First-principles data

compound	symmetry	functional	remark	energy of mixing from TiO2 and SnO2 in the I41/amd structure [meV/atom]
titanium tin oxide (Ti3SnO8)	C222	HSE06	doubtful: it includes the strain energy of another functional's geometry	21.33